Computed values

Calculations on trigonal WMo2ReS8 (P3m1, No. 156) ((0001) biaxial strain, ε = +2.4%) with PBE+D3(BJ) yield a computed band gap of 0.00 eV.
Calculations on tetragonal TlInTe2 (I4/mcm) with HSE06 yield a computed band gap of 1.15 eV. Experimentally, TlInTe2 (I4/mcm) has a band gap of 0.86 eV (indirect).